Formula  Space group  Case  Functional  Remark  Result  lab value
ScInGa₂O₆  No. 164  -  GGA-PBEsol  -  direction-averaged hole mass m_h (harmonic mean) 2.181 mₑ; VRH shear modulus G 80.40 GPa; VRH-averaged elastic modulus E 211.5 GPa; elastic constant C11 290.0 GPa; elastic constant C12 152.1 GPa  -
tungstenite (WS₂)  No. 194  2D sheet, layer count 3  vdW-DF2  -  direction-averaged hole mass m_h (harmonic mean) 0.758 mₑ  -
In₈AlGaAs₁₀  No. 6  -  r²SCAN+rVV10  doubtful: the gap is so narrow that the bands may be inverted  direction-averaged hole mass m_h (harmonic mean) 0.056 mₑ  -
Li₄PCl  No. 166  -  LAK  doubtful  direction-averaged hole mass m_h (harmonic mean) 0.602 mₑ  -
Ba₄ZrTiSn₂O₁₂  No. 139  -  GGA-PBEsol  doubtful  direction-averaged hole mass m_h (harmonic mean) 1.228 mₑ  -
Ga3B3As2N4  Cm  -  GGA-PBEsol  doubtful  direction-averaged hole mass m_h (harmonic mean) 0.958 mₑ  -
Zn3Cd2HgS6  P1  -  GLLB-SC  -  direction-averaged hole mass m_h (harmonic mean) 0.420 mₑ  -
CdTeMoO6  P-421m  -  SCAN  doubtful  direction-averaged hole mass m_h (harmonic mean) 2.212 mₑ  -
Si₃Ge₂Sn  No. 8  -  r²SCAN  doubtful: the gap is so narrow that the bands may be inverted  direction-averaged hole mass m_h (harmonic mean) 0.134 mₑ  -
InSbSeTe₂  No. 160  2D sheet, layer count 2  PBE+D3(BJ)  -  direction-averaged hole mass m_h (harmonic mean) 0.288 mₑ  -
NbCoPb  No. 216  -  GGA-PBEsol  doubtful  direction-averaged hole mass m_h (harmonic mean) 1.291 mₑ  -
In₃Ga₂P₂As₃  No. 44  -  LAK  -  direction-averaged hole mass m_h (harmonic mean) 0.181 mₑ  -
LiSbO₂  No. 99  -  rVV10  -  direction-averaged hole mass m_h (harmonic mean) 0.971 mₑ  -
NbVO₅  No. 31  -  GGA-PBE  -  direction-averaged hole mass m_h (harmonic mean) 2.336 mₑ  -
In₃Al₂GaP₃As₃  No. 8  -  PBEsol+D3(BJ)  -  direction-averaged hole mass m_h (harmonic mean) 0.148 mₑ  -
Cs₂TiBrCl₅  No. 107  -  optB88-vdW  -  direction-averaged hole mass m_h (harmonic mean) 1.236 mₑ  -
Cs₂MnH₆  No. 225  -  GGA-PBE  -  direction-averaged hole mass m_h (harmonic mean) 2.130 mₑ; VRH shear modulus G 5.59 GPa; VRH-averaged elastic modulus E 14.40 GPa; elastic constant C11 19.53 GPa; elastic constant C12 7.15 GPa; elastic constant C44 5.23 GPa  -
Pb₃S₂Se  No. 164  -  TPSS  doubtful: the gap is so narrow that the bands may be inverted  direction-averaged hole mass m_h (harmonic mean) 0.109 mₑ  -
SnSiO₄  No. 3  -  GGA-PBE  doubtful  direction-averaged hole mass m_h (harmonic mean) 3.516 mₑ  -
Ga₂SeS  No. 186  2D sheet, layer count 2  r²SCAN+D3(BJ)  -  direction-averaged hole mass m_h (harmonic mean) 3.722 mₑ  -
Tl₄InGa₃Se₈  No. 111  -  r²SCAN  -  direction-averaged hole mass m_h (harmonic mean) 0.613 mₑ; formation energy referenced to the I4/mcm phases of TlInSe₂ and TlGaSe₂ 3.989 meV atom⁻¹  -
Sr₄Ca₄SnGe₃  No. 6  -  revTPSS  -  direction-averaged hole mass m_h (harmonic mean) 0.374 mₑ  -
GaAl₃PSbAs₂  No. 6  -  GGA-PBEsol  -  direction-averaged hole mass m_h (harmonic mean) 0.247 mₑ; VRH shear modulus G 36.68 GPa; VRH-averaged elastic modulus E 93.36 GPa; largest normal-mode wavenumber at the simulation cell's Brillouin-zone center 417.4 1/cm; formation energy referenced to the Pm phases of GaAl₃PAs₃ and GaAl₃PSb₃ 23.45 meV atom⁻¹; Hill-averaged Poisson ratio 0.273  -
La₄Hf₃TiO₁₄  No. 166  -  GGA-PBEsol  -  direction-averaged hole mass m_h (harmonic mean) 0.695 mₑ; formation energy referenced to the Fd3̄m phases of La₂Hf₂O₇ and La₂Ti₂O₇ 2.449 meV atom⁻¹  -
CdH2O2  P-3m1  sheet, 3 layers  r²SCAN+rVV10  doubtful  direction-averaged hole mass m_h (harmonic mean) 1.076 mₑ  -
TaSbNbAsO₁₀  No. 38  -  r²SCAN  doubtful  direction-averaged hole mass m_h (harmonic mean) 3.437 mₑ  -
MgCdHgZnS₄  No. 143  -  GGA-PBEsol  -  direction-averaged hole mass m_h (harmonic mean) 0.362 mₑ; formation energy referenced to the P3m1 phases of MgCd₂ZnS₄ and MgHg₂ZnS₄ 0.079 meV atom⁻¹  -
rhombohedral Bi2Te3  R-3m  -  DFT-LDA  -  direction-averaged hole mass m_h (harmonic mean) 0.143 mₑ  hole mass = 0.21 m_e (300 K)
PbSnSTe  No. 160  -  SCAN  doubtful: the gap is so narrow that the bands may be inverted  direction-averaged hole mass m_h (harmonic mean) 0.076 mₑ  -
CaCdI₄  No. 10  2D sheet, layer count 4  PBE+D3  doubtful  direction-averaged hole mass m_h (harmonic mean) 2.256 mₑ  -
InGaSc₂O₆  No. 8  -  GGA-PBE  -  direction-averaged hole mass m_h (harmonic mean) 3.269 mₑ  -
Li₄Mg₄AsP₃  No. 215  -  PBEsol+D3(BJ)  -  direction-averaged hole mass m_h (harmonic mean) 0.349 mₑ  -